{"formula": "bare In0.5Ga0.5As(110)", "case": "O atom (bonded to C, and to Ga of the surface) of intact adsorbed HCOOH, coverage 0.69 per nm²", "xc": "HSE06 ΔSCF on r2SCAN+rVV10 geometries", "remark": "its lab check passed, but had no case like this; the alloy is an ordered stand-in; less sure, as electrons probably drifted into a level that the hole pulls down", "core-level O 1s binding energy (from the vacuum level of the adsorbate-free surface, calibrated to one measured line) [eV]": 537.86}